DFT results

Task: estimate the r2SCAN on HSE06 geometries result for Fe in an interstitial position (Feᵢ) in monoclinic HfO₂ [P2₁/c, #14] (charge +3, spin 3/2, about Ci symmetry, nucleus: O with 1 Fe at 1.81 Å and 3 Hf at 2.19 to 2.29 Å, 1.81 Å from the atom with the most spin, mean of 2 alike) (remark: in a test radical the isotropic part was over 25% off the all-electron value).
Answer: isotropic ¹⁷O hyperfine coupling a -5.13 MHz and axial ¹⁷O hyperfine coupling b (A∥ = a + 2b) 3.43 MHz

Q: What does PBEsol on HSE06 geometries give for Pt on Si's site in α-quartz SiO2 [P3221] (charge +1, spin 1/2, about C2 symmetry, nucleus: O with 2 Si at 1.60 to 1.61 Å, 4.27 Å from the atom with the most spin, mean of 2 alike) (remark: the ground state is unsure)?
A: The isotropic ¹⁷O hyperfine coupling a is -3.58 MHz, the axial ¹⁷O hyperfine coupling b (A∥ = a + 2b) is -3.65 MHz, the quadrupole coupling eQVzz/h of ¹⁷O is -4.72 MHz and the net spin on the atom (in its Voronoi cell) is 0.021 electrons.

Task: estimate the DD-PBE0 on HSE06 geometries result for interstitial O in α-Al2O3 [R-3c] (charge +2, spin 1, about C1 symmetry, nucleus: O with 1 O at 1.33 Å and 3 Al at 1.88 to 2.18 Å, 1.33 Å from the atom with the most spin) (remark: a lower, rearranged state exists; the ground state is unsure).
Answer: isotropic ¹⁷O hyperfine coupling a -15.2 MHz, axial ¹⁷O hyperfine coupling b (A∥ = a + 2b) -21.7 MHz, quadrupole coupling eQVzz/h of ¹⁷O -15.5 MHz and net spin on the atom (in its Voronoi cell) 0.248 electrons